We ran DFT-r2SCAN on Ca₃MoO₅ (P1̄, triclinic) and found that its formation energy is -2.8 eV atom⁻¹.
When MnTiIrO6 (Pc) is calculated with r2SCAN+U, the V/N is 10 Å³ per atom.
We ran r2SCAN+rVV10 on MgNb₂RuSe₆ (P2/m, monoclinic) and found that its theoretical density is 6.58 g/cm³, its formation energy with respect to competing phases is 78 meV per atom, its cohesive energy of the solid is 4.75 eV atom⁻¹ and its density of states at the Fermi level is 0.13 per eV per atom.
When NiTi₂NbN₅ (P2₁, monoclinic) is calculated with DFT-r2SCAN, the theoretical density is 5.90 g/cm³, the formation energy with respect to competing phases is 160 meV per atom and the cohesive energy of the solid is 5.98 eV atom⁻¹.
We ran DFT-r2SCAN on Ra₂Ba₃AuSb₃ (P6₃/mcm, hexagonal) and found that its formation energy is -1.2 eV atom⁻¹.
We ran r2SCAN+rVV10 on NbVTe₂ (P2/c, monoclinic) (remark: the magnetic order is undecided) and found that its total magnetic moment per atom is 0.0 μB/atom.
When YZrIrO₆ (Pca2₁, orthorhombic) is calculated with DFT-r2SCAN, the theoretical density is 7.02 g/cm³, the formation energy with respect to competing phases is 46 meV per atom and the cohesive energy of the solid is 6.39 eV atom⁻¹.
We ran DFT-r2SCAN on Ni6PdPt (Fm-3m) and found that its calculated bandgap is 0.0 eV.